In-Ga-O in the amorphous phase (In:Ga at. ratio 2:1), In atom (bonded to 6 O; 3.71 Å from the defect) at interstitial H (charge -1; as H on metal; nearest metals In at 1.9 Å, In at 2.0 Å, In at 2.4 Å, Ga at 2.7 Å and Ga at 3.2 Å) by LAK on r2SCAN geometries (remark: such values missed their lab check, which had only other elements; a learned potential made the glass; usually not the lowest form at this charge) -> quadrupole coupling C_Q of ¹¹⁵In -202 MHz